Simulation summary

r2SCAN on r2SCAN+rVV10 geometries run on hydrogenated amorphous silicon nitride (SiN:H) with 20% H (modelled as Si44N62H26), one Kr atom (remark: not checked against measurements; the glass is a bond-switching model) finished: solution energy at the lowest site (from the free gas, negative if bound, median over 5 cells) = 0.79 eV
r2SCAN with a full core hole run on a-InGaO (In:Ga = 3:1), O atom (neighbours In at 2.07 Å (which has 6 O), In at 2.15 Å (6 O), In at 2.26 Å (6 O)), defect-free, quenched sample 2, 1 eV broadening, energy scale calibrated to ZnO's measured peak (remark: such values missed their lab check; a learned potential made the glass) finished: onset of the O K-edge absorption (where the cross-section reaches 0.25 Mb) = 531.11 eV, centroid of the O K-edge absorption (over 528 to 548 eV) = 538.02 eV, peak energy of the O K-edge absorption (1st of 3 peaks) = 533.0 eV, peak energy of the O K-edge absorption (2nd of 3 peaks) = 537.6 eV, peak energy of the O K-edge absorption (3rd of 3 peaks) = 544.4 eV
LAK + Landauer transport run on Ni-doped Σ5 (310)[001] symmetric tilt grain boundary in fcc Cu, substituting for Cu, 1.24 solute atoms per nm² (remark: the same calculation in r2SCAN missed its lab check on pure metals' clean boundaries; the solute hardly binds there; the solute's site lies off the boundary plane; may not be converged) finished: specific resistance added to the clean boundary's = 0.018 fΩ m², specific resistance = 0.175 fΩ m², mean electron reflection probability = 16.7 %, Landauer conductance per area = 0.9511 ×10¹⁵ S/m²
PBEsol ΔSCF on r2SCAN+rVV10 geometries run on a-SiO₂ (4.1 OH/nm²) (remark: its lab check passed, but had no case like this; one small patch, and a learned potential made the glass; the surface is metastable, as it has a lower form) finished: core-level Si 2p3/2 binding energy (interior line, about 5 Å deep, from the vacuum level, calibrated to one measured line) = 108.59 eV, core-level O 1s binding energy (interior line, about 5 Å deep, from the vacuum level, calibrated to one measured line) = 538.16 eV
DFT (r2SCAN) run on InGaZnO₄ (amorphous, low density, 4.75 g/cm³), In atom (with a share of the trapped electrons; neighbours O at 2.15, 2.19 and 2.33 Å; nearest metal In at 2.87 Å; 2.96 Å from the defect) at an O vacancy holding one H (charge -1; as H on metal; the missing O was bonded to 2 In, 1 Ga and 1 Zn; nearest metals Ga at 1.7 Å, Zn at 2.6 Å, In at 2.6 Å, In at 3.0 Å and Zn at 3.4 Å) (remark: a learned potential made the glass; it may ionize in a larger cell; metals trap two of the electrons, and in HSE06 such forms are almost never as stable as charge +1; includes a lasting rearrangement of the glass) finished: gain of s electrons in the atom's sphere (relative to the same atom without the defect) = 0.29
ωB97M-V/SMD//B3LYP-D4 with 12 explicit outer waters run on reaction [Ni(H₂PO₄)(H₂O)₅]⁺(aq) ⇌ [Ni(HPO₄)(H₂O)₅](aq) + H⁺(aq), ligand, in any protonation state: phosphate (remark: this method missed its lab check; the method's mean absolute error on like measurements is 1.6 log units) finished: pKa at 25 °C = 3.1, standard Gibbs energy of reaction at 25 °C = 17.7 kJ/mol
B2GP-PLYP-D3(BJ)//ωB97X-D3(BJ) run on the gas-phase ion-pair formation e⁻ + SiMe3(NMe2) → SiMe3⁺ + NMe2⁻ + e⁻ (remark: not checked against measurements) finished: thermochemical threshold energy at 0 K = 9.74 eV
HSE06-D3//r2SCAN+rVV10 run on SiPh(OMe)3 adsorbed on hydroxylated monoclinic HfO2(-111), with 2.3 terminal OH and 2.3 bridging OH per nm², coverage 0.76 per nm², intact (remark: not checked against measurements) finished: adsorption energy (negative if bound) = -2.42 eV
DD-PBE0 on HSE06 geometries run on rutile tin dioxide (P4₂/mnm), Ga incorporated on the Sn sublattice, charge +1, spin 1, about C2v symmetry, nucleus: Ga with 6 O at 1.90 to 2.21 Å, part of the defect, 2.21 Å from the atom with the most spin finished: quadrupole coupling eQVzz/h of ⁶⁹Ga = 26.4 MHz, net spin on the atom (in its Voronoi cell) = -0.012 electrons
TASK run on C on Si's site near the interface of nitrided SiO2 on the polar faces of 4H-SiC, 5.8 Å into the 4H-SiC from interface 1, the Si face, (0001), of 4H-SiC against nitrided SiO2, at a site bonded to 4 C (remark: one site in one model; shallow levels aren't counted) finished: stable charge across the gap of 4H-SiC = 0.00 e
DFT (r2SCAN) run on a-GaZnO (Ga:Zn = 1:1), O atom (bonded to 1 Ga and 3 Zn; 2.39 Å from the defect) at an O vacancy (charge +2; the missing O was bonded to 2 Ga and 1 Zn; nearest metals Ga at 1.9 Å, Ga at 2.0 Å, Zn at 2.2 Å, Zn at 3.1 Å and Ga at 3.2 Å) (remark: not checked against measurements; a learned potential made the glass; without the cell's charged background, about 0.2 eV higher per unit of positive charge; with the core hole its sign may differ) finished: initial-state O 1s binding-energy shift (relative to its element's mean in the defect-free film) = 0.45 eV, initial-state O 1s binding-energy shift (relative to the same atom without the defect) = 0.65 eV
scalar-relativistic r2SCAN run on pair of neutral Be and Sn atoms in vacuum, lowest electronic state found finished: highest occupied orbital energy (0.4 Å apart) = -6.56 eV, highest occupied orbital energy (0.45 Å apart) = -6.72 eV, highest occupied orbital energy (0.5 Å apart) = -6.89 eV, highest occupied orbital energy (0.6 Å apart) = -5.64 eV, highest occupied orbital energy (0.7 Å apart) = -5.48 eV, highest occupied orbital energy (0.8 Å apart) = -5.50 eV
DFT (r2SCAN) run on amorphous In-Ga-Zn oxide (In:Ga:Zn = 2:1:1), O atom (bonded to 3 In and 1 Zn at 1.96 to 2.26 Å), defect-free, quenched sample 2 (remark: such values missed their lab check; a learned potential made the glass) finished: quadrupole coupling C_Q of ¹⁷O = 2.23 MHz, field-gradient asymmetry η = 0.61
rev-vdW-DF2//r2SCAN+rVV10 run on (2×1) Si(100) with H on every dimer atom, one each, etch step (*Si)2(*SiH)SiH + NH3(g) → (*Si)2SiH(NH2) + *SiH2 (NH3 breaking the Si-Si dimer bond), 1.18 nm² cell (remark: r2SCAN+rVV10 missed its lab check on barriers) finished: activation barrier (from the adsorbed state) = 0.92 eV, transition-state energy (relative to the separated reactants) = 0.72 eV, reverse barrier = 1.02 eV, overall barrier (largest rise from any state to a later one) = 0.92 eV
LC-ωPBE-D3(BJ)/SMD//B3LYP-D4 run on oxidation of the Ge–Si bond in the SiGe cluster model GeH(OH)₂-SiH₃ by HO₂⁻ in water, 3 further explicit waters, etchant at 1 mol/L, multistep oxidation (remark: this method missed its lab check; the change with temperature is unreliable; ωB97M-V's barriers for Ge and SiGe are far above those from measured etch rates) finished: log10 of the Eyring rate per bond in s⁻¹ (80 °C, 1 mol/L of etchant) = 1.6
a collision-limit estimate on ωB97M-V//PBE0-D3(BJ) run on gas-phase reaction Hf(NMe2)3(OSiH3) → Hf(NMe2)2(OSiH3) + NMe2 (remark: not checked against measurements) finished: log10 of an upper bound on the high-pressure rate constant in s⁻¹ (200 °C) = -23.1, log10 of an upper bound on the high-pressure rate constant in s⁻¹ (300 °C) = -15.5, log10 of an upper bound on the high-pressure rate constant in s⁻¹ (400 °C) = -10.2
scalar-relativistic r2SCAN run on pair of neutral Sn and Os atoms in vacuum, lowest electronic state found, relative to the separate atoms (remark: not checked against measurements; lacks spin-orbit coupling, which matters here) finished: interaction energy (1.1 Å apart) = 188.4 eV, interaction energy (1.2 Å apart) = 121.7 eV, interaction energy (1.3 Å apart) = 78.64 eV, interaction energy (1.4 Å apart) = 50.83 eV, interaction energy (1.5 Å apart) = 32.86 eV, interaction energy (1.6 Å apart) = 20.28 eV
DFT (r2SCAN) run on h-BN-like bulk AlN (layers kept flat) with 16.7 cat.% Sc filling consecutive basal planes one at a time, stress-free, Al40Sc8N48 cell (remark: not checked against measurements) finished: energy relative to the wurtzite phase = 155.3 meV per formula unit
DFT (r2SCAN) run on Ni-for-Al substitution at the coincidence-type interphase boundary between (110)-oriented NiAl and (0001)-oriented Ru, one antisite atom per 0.93 nm², matched at 8:15 surface cells, rotated by 30°, Ru strained by -0.2% and -2.2% (remark: not checked against measurements; an idealized interface, with no sites tried inside the Ru) finished: segregation energy from a substitutional site in bulk NiAl (negative if bound) (most stable site) = -0.20 eV
scalar-relativistic r2SCAN run on pair of neutral B and Ar atoms in vacuum, lowest electronic state found, spin-unrestricted finished: expectation value of S² (0.3 Å apart) = 0.76, expectation value of S² (0.35 Å apart) = 0.76, expectation value of S² (0.4 Å apart) = 0.76, expectation value of S² (0.45 Å apart) = 0.76, expectation value of S² (0.5 Å apart) = 0.76, expectation value of S² (0.6 Å apart) = 3.75
PBE0-D3(BJ)//ωB97X-D3(BJ) run on gas-phase reaction HfCpCl3 + C6H5OH → Hf(OC6H5)Cl3 + CpH, second reactant: a molecular model of a phenolic hydroxyl; surface modeled: an oxidised carbon mask, or a resist (remark: not checked against measurements) finished: reaction enthalpy at 298 K = 25.0 kJ/mol
ωB97M-V/C-PCM//B3LYP-D4 run on attack of H₃PO₄(aq) that breaks the Si–N bond of Si(OH)₃-NH₂ (a cluster representing silicon nitride), 4 further explicit waters, etchant at 1 mol/L, associative path (remark: this method missed its lab check) finished: Gibbs energy of the reactant complex relative to the separated reactants (25 °C) = -6.8 kJ/mol, Gibbs energy of the first transition state relative to the separated reactants (Si-O forms, 25 °C) = 1.6 kJ/mol, Gibbs energy of the intermediate relative to the separated reactants (adduct, 25 °C) = -26.1 kJ/mol, Gibbs energy of the second transition state relative to the separated reactants (Si-N breaks, 25 °C) = -13.6 kJ/mol, Gibbs energy of the product complex relative to the separated reactants (25 °C) = -69.1 kJ/mol
LAK + Boltzmann transport with a constant relaxation time run on D022 HfGa₃ (I4/mmm), r2SCAN structure (remark: the same calculation in r2SCAN missed its lab check on Hall coefficients for a constant mean free path; the mean Hall coefficient's sign depends on the scattering that is assumed) finished: ordinary weak-field Hall coefficient at 295 K (negative if electron-like) (field along a) = -0.526 ×10⁻¹⁰ m³/C, ordinary weak-field Hall coefficient at 295 K (negative if electron-like) (field along c) = 0.574 ×10⁻¹⁰ m³/C, ordinary weak-field Hall coefficient at 295 K (negative if electron-like) (averaged over directions) = -0.160 ×10⁻¹⁰ m³/C
LAK on r2SCAN geometries run on amorphous multicomponent oxide with In, Ga and Zn cations in a mole ratio of 1:1:2, In atom (bonded to 6 O at 2.10 to 2.28 Å) (the lower in coupling of 2 such), defect-free, quenched sample 6 (remark: such values missed their lab check, which had only other elements; a learned potential made the glass) finished: quadrupole coupling C_Q of ¹¹⁵In = -116 MHz
rev-vdW-DF2 run on S_Sn substitutional impurity in free-standing monolayer SnS with a puckered honeycomb lattice (remark: the same atoms are lower as another defect; an unsure charge correction; such values missed their lab check) finished: transition level above valence band (0/-2) = 0.63 eV, transition level below conduction band (0/-2) = 0.88 eV, transition level relative to the vacuum level (0/-2) = -4.16 eV
PBE0-D3(BJ)/SMD//B3LYP-D4 run on H₂O₂-driven In–As bond oxidation involving H₃O⁺ in aqueous medium for a cluster mimicking InAs (In(OH)₂(H₂O)-AsH₂), 3 further explicit waters, etchant at 1 mol/L, its parts already together, multistep oxidation (remark: this method missed its lab check; the vibrations don't confirm a saddle; includes the metal's uptake of water; the metal may hold too few waters) finished: Gibbs energy of the fourth transition state relative to the separated reactants (In-As breaks, 25 °C) = -292.4 kJ/mol
r2SCAN-D4//ωB97X-D3(BJ) run on the gas-phase ion-pair formation e⁻ + FeF(CO)2 → Fe(CO)2⁺ + F⁻ + e⁻ (remark: not checked against measurements; a ground state's spin is unsure) finished: thermochemical threshold energy at 0 K = 8.61 eV
r2SCAN-D4/SMD//B3LYP-D4 run on breaking of the Si–Ge bond in the SiGe model compound SiH₂(GeH₃)-GeH₃ by HF combined with HCl under aqueous conditions, 3 further explicit waters, etchant at 1 mol/L, its parts already together, direct path with no adduct (remark: this method missed its lab check) finished: Gibbs energy of the reactant complex relative to the separated reactants (25 °C) = 34.5 kJ/mol, Gibbs energy of the transition state relative to the separated reactants (Si-F forms, Si-Ge breaks and 3 H transfers, 25 °C) = 116.6 kJ/mol, Gibbs energy of the product complex relative to the separated reactants (25 °C) = -29.1 kJ/mol
rev-vdW-DF2 run on CCHCHCHC adsorbed on Si/Ti-terminated C54-TiSi2(131) (axes a < b < c) finished: shortest bond from adsorbate C to surface Si = 1.85 Å, shortest bond from adsorbate C to surface Ti = 2.31 Å, longest C-C bond length within the adsorbate = 1.45 Å, longest C-H bond length within the adsorbate = 1.10 Å
PBEsol on r2SCAN+rVV10 geometries run on t-Hf₀.₅Zr₀.₅O₂ (100) slab in vacuum (P42/nmc, 8 cation layers), indexed on a 3.6 × 3.6 × 5.2 Å cell, Hf and Zr in alternate planes, with 3 × (O replaced by 2 F) on each face per 37 Å² cell (remark: not checked against measurements) finished: energy of the crystal that it was cut from relative to the bulk monoclinic (P21/c) phase = 106.7 meV per cation
r2SCAN+rVV10 run on Al-for-Hf substitution at the (010)-plane 180° ferroelectric domain wall in o-phase (Pca2_1) Hf₀.₅Zr₀.₅O₂, with the tetragonal pattern reversed and the polar layers in register, which is locally Pbca, cations ordered in planes that alternate along c, at +1% biaxial strain across the polar axis, charge -1, defect at (0, 0, 0) of the non-polar parent's cell, one defect per 53 Å² of wall finished: shortest bond of Al (at its best place at the wall) = 1.89 Å, Bader charge of Al (at its best place at the wall) = 2.59 e, shortest bond of Al (in its preferred domain) = 1.89 Å, Bader charge of Al (in its preferred domain) = 2.59 e
HSE06 ΔSCF run on a-HfO₂ on a-InGaZnO₄, In atom (bonded to 5 O at 2.06 to 2.28 Å; 4.1 Å from the defect's centre; 2.5 Å into the amorphous InGaZnO4 from the interface) at an O vacancy with added H (charge +3; 0.2 Å into the amorphous InGaZnO4 from the interface) in a stack (remark: atoms' shifts narrowly missed their lab check; one small model of the interface; includes a wider rearrangement of the stack; atoms move off their sites; the passivant doesn't stay bonded at the defect) finished: core-level In 3d binding-energy shift (relative to the same atom without the defect) = 0.24 eV